First-principles data

crystal  space group  case  functional  remark  result
a-SiO2 with a surface OH coverage of 4.1 per nm²  -  butylamine adsorbed, 1.45 nm² cell, gas at 10 Pa  transition-state theory on rev-vdW-DF2//r2SCAN+rVV10  not checked against measurements; one patch of a glass that a learned potential made; the slab has a lower form  log10 of the equilibrium fractional coverage by the intact molecule, ignoring reactions (250 °C) -2.0
perovskite modification of NaTaO3  -  (001) film at +3% biaxial strain, space group Cc, pseudocubic axes a ≤ b  r2SCAN+rVV10  not checked against measurements; the cell is polar, so this may be a frozen ferroelectric's response; the soft mode is very sensitive to the pseudopotentials  ionic polarization from formal charges 24.1 μC/cm²
Si(100)-(2×1) passivated with one Cl per dimer atom (two per dimer)  -  etch step (*Si)SiCl3 → *SiCl + SiCl2(g) (SiCl2 leaving; once the site has reacted with 2 HCl), 1.18 nm² cell  r2SCAN+rVV10  includes the strain of a crowded layer  zero-point correction to the activation barrier -0.04 eV; zero-point correction to the reaction energy (to the separated products) -0.06 eV
isolated neutral Na–Cr atom pair  -  lowest electronic state found, relative to the separate atoms  scalar-relativistic r2SCAN  not checked against measurements  interaction energy (1.6 Å apart) 5.056 eV; interaction energy (1.8 Å apart) 2.412 eV; interaction energy (2 Å apart) 1.029 eV; interaction energy (2.2 Å apart) 0.248 eV; interaction energy (2.4 Å apart) -0.198 eV; interaction energy (2.6 Å apart) -0.440 eV
otherwise clean GaAs(001)-β2(2×4) surface  -  reaction H2(g) + CH3* → H* + CH4(g) (exchange with a surface group; the molecule's H atom bonds to the surface group's C atom, and the rest of the molecule stays on the surface) at a surface Ga atom at the trench's edge, a neighbouring As bears H, 2.55 nm² cell  rev-vdW-DF2//r2SCAN+rVV10  not checked against measurements  adsorption energy before reaction (negative if bound) -0.06 eV; reaction energy (from the separated reactants to the separated products) -0.24 eV; reaction energy (from the separated reactants to the adsorbed products, before desorption) -0.41 eV; desorption energy of the gaseous product 0.17 eV
SiCl2 adsorbed on Si-terminated ZrSi2(021) (axes c < a < b)  -  -  detailed balance with unit sticking on optB88-vdW//rev-vdW-DF2  the same calculation in rev-vdW-DF2 missed its lab check on binding energies  log10 of the desorption rate constant in s⁻¹ (200 °C) -6.4; log10 of the desorption rate constant in s⁻¹ (300 °C) -2.4; log10 of the desorption rate constant in s⁻¹ (400 °C) 0.4
the reaction CCCCC* → CCCC* + C* on Al-terminated Al3Ta(110)  -  -  rev-vdW-DF2  -  C-C distance in the transition state (breaking bond) 2.28 Å; magnitude of the transition state's imaginary frequency (rigid slab) 321 cm-1; net Bader charge on the adsorbate in the transition state -6.47 e; zero-point correction to the forward barrier -0.04 eV
wurtzite GaN doped with 16.7% Dy on the cation sites  -  stress-free, one quasi-random Ga40Dy8N48 cell  r2SCAN+rVV10  -  effective coordination number of Ga 4.0; mean bond length of Ga 1.959 Å; effective coordination number of Dy 4.0; mean bond length of Dy 2.219 Å; effective coordination number of N 3.7; mean bond length of N 1.978 Å
silicon at the commensurate interface between Cu(111) and the Ta-terminated (0001) surface of trigonal Ta2N  -  one solute atom per 0.72 nm², matched at 13:9 surface cells, rotated by 13.9°, Ta2N strained by -1.2% and -1.2%  PBEsol  the same calculation in r2SCAN missed its lab check; an idealized interface, with no sites tried inside the Ta2N; the conductor would break within itself first  Rice-Wang change in the work of separation per solute atom (negative if embrittling) (solute on the Cu fracture surface) 0.04 eV
reaction Ru(cymene)(tmm)* → Ru(cyclo[C(C(CH3)2)CHCHC(CH3)CHCH])(tmm)* + H* on Ru(0001)  -  cymene: p-cymene, tmm: trimethylenemethane  harmonic transition-state theory on rev-vdW-DF2  this method missed its lab check on barriers  log10 of the forward rate constant in s⁻¹ (200 °C) 11.6; log10 of the forward rate constant in s⁻¹ (300 °C) 11.8; log10 of the forward rate constant in s⁻¹ (400 °C) 12.0; log10 of the backward rate constant in s⁻¹ (300 °C, per site at unit coverages) -16.1; log10 of the reaction probability per collision from the gas (300 °C) 0.0
hydroxylated α-Al2O3(0001), with 15.3 bridging OH per nm²  -  Cl atom (in Cl3MoO; bonded to Mo; accepting an H bond from O; one of 3 alike) of the adsorbed product of the step O-H* + MoOCl4 → O-MoOCl3* + HCl, coverage 0.73 per nm²  r2SCAN ΔSCF on r2SCAN+rVV10 geometries  not checked against measurements; the product may have lower forms  core-level Cl 2p3/2 binding-energy shift (relative to Cl bonded to Mo in gaseous MoOCl4) -3.74 eV; initial-state part of the Cl 2p3/2 shift (relative to Cl bonded to Mo in gaseous MoOCl4) -2.98 eV; final-state (screening) part of the Cl 2p3/2 shift (relative to Cl bonded to Mo in gaseous MoOCl4) -0.76 eV
H3PO4-induced Si–O bond scission in Si(CH3)(OH)2–OSi(OH)3 (low-k OSG cluster model) in water  -  3 further explicit waters, etchant at 1 mol/L, associative path  LC-ωPBE-D3(BJ)/SMD//B3LYP-D4  this method missed its lab check  Gibbs energy of the reactant complex relative to the separated reactants (25 °C) 20.2 kJ/mol; Gibbs energy of the intermediate relative to the separated reactants (adduct, 25 °C) 73.2 kJ/mol; Gibbs energy of the second transition state relative to the separated reactants (Si-O breaks and H transfer, 25 °C) 84.0 kJ/mol; Gibbs energy of the product complex relative to the separated reactants (25 °C) 18.3 kJ/mol
amorphous In-Ga-Zn-O (In:Ga:Zn = 1:3:6)  -  O atom (bonded to 1 In, 1 Ga and 2 Zn; 3.58 Å from the defect) at interstitial H (charge -1; as a hydroxyl; nearest metals Zn at 2.3 Å, Zn at 2.4 Å, Ga at 2.4 Å, Zn at 2.7 Å and Zn at 2.9 Å)  r2SCAN  not checked against measurements; a learned potential made the glass; metals trap two of the electrons, and in HSE06 such forms are almost never as stable as charge +1; without the cell's charged background, about 0.2 eV higher per unit of positive charge; with the core hole its sign may differ  initial-state O 1s binding-energy shift (relative to its element's mean in the defect-free film) 0.42 eV; initial-state O 1s binding-energy shift (relative to the same atom without the defect) 0.04 eV
HCl adsorbed on the clean m-WO3(001) surface  -  coverage 0.92 per nm², intact  HSE06-D3//r2SCAN+rVV10  not checked against measurements  adsorption energy (negative if bound) -0.56 eV
adlayer of NH2 on Si-terminated PtSi(011) (axes b < a < c)  -  1.58 nm² cell  rev-vdW-DF2  -  work function (0.6 per nm²) 4.78 eV; mean Bader charge per adsorbate (0.6 per nm²) -0.71 e; work function (2.5 per nm²) 4.16 eV; mean Bader charge per adsorbate (2.5 per nm²) -0.72 e; work function (5.1 per nm²) 3.74 eV; mean Bader charge per adsorbate (5.1 per nm²) -0.73 e
tungsten  Im-3m  one bromine atom captured by a single vacancy, Br next to 14 W, including the vacancy's formation, Br taken from HBr with release of H2  RPBE on rescaled r2SCAN geometries  not checked against measurements  solution energy (without zero-point energy) 5.33 eV; solution energy (with zero-point energy from r2SCAN) 5.32 eV
hydroxylated monoclinic ZrO2(-111), with 4.5 bridging OH per nm²  -  reaction O-H* + Zr(NMe2)4 → O-Zr(NMe2)3* + HNMe2 (Zr(NMe2)4 = tetrakis(dimethylamido)zirconium) at a full inhibitor layer of (dimethylamino)trimethylsilane (bound by SiMe3(NMe2) + H* → SiC3H9* + C2H7N; 3.0 per nm²), 1.33 nm² cell  optB88-vdW//r2SCAN+rVV10  not checked against measurements  reaction energy (from the separated reactants to the adsorbed products) 2.60 eV; reaction energy (from the separated reactants to the separated products) 1.41 eV
cleavage of adsorbed SiBr3I into adsorbed SiBr3 and one I adatom on the Si-terminated (021) face of TiSi2 in the C49 structure (lattice constants ordered a < c < b)  -  -  optB88-vdW//rev-vdW-DF2  not checked against measurements  reaction energy (each species adsorbed separately) -1.37 eV
NO on the Si-terminated (10-12) surface of TaSi2  -  -  detailed balance with unit sticking on RPBE//rev-vdW-DF2  the same calculation in rev-vdW-DF2 missed its lab check on binding energies; the surface itself rearranges  log10 of the desorption rate constant in s⁻¹ (200 °C) -4.2; log10 of the desorption rate constant in s⁻¹ (300 °C) -0.5; log10 of the desorption rate constant in s⁻¹ (400 °C) 2.1
the transition state in the aqueous cleavage of the Si-Si bond of SiH3-SiH3 (a cluster model of silicon) by HCl  -  3 further explicit waters, etchant at 1 mol/L, its parts already together, direct path with no adduct; at this point: Si-Cl forms, Si-Si breaks and H transfer  B3LYP-D4/C-PCM  -  Si-Si distance (bond to the leaving group) 3.090 Å; magnitude of the imaginary frequency 91 cm-1; Si-Cl distance (forming bond) 2.174 Å; angle between the forming bond and the bond to the leaving group 167 degrees
Co/Si-terminated B20 CoSi(100) with a flat, clean surface  -  cut with its top layer 1.32 Å above the next (Co/Si) layer, primitive surface cell  LAK + Boltzmann transport  the same calculation in r2SCAN missed its lab check on pure metals; leaves out conduction by topological surface states  diffuseness 1 - p of electron scattering (share of drift momentum lost, 0 if specular) 0.167; added resistivity times thickness per surface of a thick film (averaged over current directions) 38.90 μΩ cm nm; added resistivity times thickness per surface of a thick film (current along the less resistive of two perpendicular surface axes) 37.32 μΩ cm nm; added resistivity times thickness per surface of a thick film (current along the more resistive of two perpendicular surface axes) 40.49 μΩ cm nm; diffuseness 1 - p of electron scattering (share of drift momentum lost, 0 if specular) (before relaxation) 0.171; added resistivity times thickness per surface of a thick film (if it were fully diffuse) 233.33 μΩ cm nm
the aqueous cleavage of the Zn-O bond of Zn(OH)(H2O)2-OGa(OH)2(H2O) (a cluster model of an oxide of In, Ga, Zn or Sn, such as IGZO or ITO) by H3PO4  -  3 further explicit waters, etchant at 1 mol/L, a path on which the metal first binds the new group  LC-ωPBE-D3(BJ)/SMD//B3LYP-D4  this method missed its lab check; the metal has fewer neighbors than in many solids, so may react far more easily than its film; the metal may hold too few waters; ωB97M-V's barriers on metals are below measured ones; forms with a further bridge, which can be much lower, were left out  Gibbs energy barrier at 25 °C (largest rise from the reactants or any minimum reached first) 12.6 kJ/mol; log10 of the Eyring rate per bond in s⁻¹ (25 °C, 1 mol/L of etchant) 10.6
a Si dangling bond (backed by three Si) near the interface of Al2O3 on Si(001)  -  0.9 Å into the Si from interface 1, the upper (001) face of Si against Al2O3, total charge 0, reaction: Si• + HF → Si-F + H  r2SCAN  one path at one site in one model; the released atom ends up bonded, not free; more than one step, with one saddle converged; not checked against measurements  reverse barrier 0.43 eV
dititanium nitride  P4_2/mnm  Ag in solid solution, rich limits set by the pure elements or spontaneous vacancies, ignoring other compounds  r2SCAN  this method missed its lab check; this route is in doubt  equilibrium activation energy of diffusion by Ti vacancies, from its most stable site (Ti-rich) 5.56 eV; equilibrium activation energy of diffusion by Ti vacancies, from its most stable site (N-rich) 3.36 eV